Calculated properties

According to EAM (force field), Co5Pt4Ni (Pmmm) has a softest optical mode frequency at q = 0 (negative if unstable) of 36.61 cm-1.

According to LDA, SiSn (P6_3mc) (+3% equibiaxial strain in (0001)) has a softest optical mode frequency at q = 0 (negative if unstable) of 46.60 cm-1.

At the MACE-MPA-0 (machine-learned potential) level, Ba2TiNbO6 (P4/mmm) shows a softest optical mode frequency at q = 0 (negative if unstable) of -98.75 cm-1.

At the PET-OMat-S (machine-learned potential) level, NbZr2TiN2 (Amm2) shows a softest optical mode frequency at q = 0 (negative if unstable) of -79.85 cm-1.

According to PET-OMat-S (machine-learned potential), Ti3MoAl8 (Cm) has a softest optical mode frequency at q = 0 (negative if unstable) of 107.2 cm-1.

According to MACE-MPA-0 (machine-learned potential), Ta4NbC4 (I4/m) has a softest optical mode frequency at q = 0 (negative if unstable) of 115.0 cm-1.

According to r²SCAN, Ag2Ge4O9 (Pca2_1) has a softest optical mode frequency at q = 0 (negative if unstable) of 36.25 cm-1.

At the GGA-PBEsol level, Eu3MgPt4 (P4/mmm) shows a softest optical mode frequency at q = 0 (negative if unstable) of 39.36 cm-1.

According to PET-OMat-S (machine-learned potential), InGa6As7 (R3m) has a softest optical mode frequency at q = 0 (negative if unstable) of 30.08 cm-1.

At the vdW-DF2 level, LaH2I (R-3m) shows a softest optical mode frequency at q = 0 (negative if unstable) of 29.08 cm-1.

According to PET-OMat-S (machine-learned potential), Mn2FeSn3 (Cmmm) has a softest optical mode frequency at q = 0 (negative if unstable) of 97.89 cm-1.

According to PET-MAD-S 1.6 (machine-learned potential), SrCaSnP2 (Cmc2_1) has a softest optical mode frequency at q = 0 (negative if unstable) of 40.00 cm-1.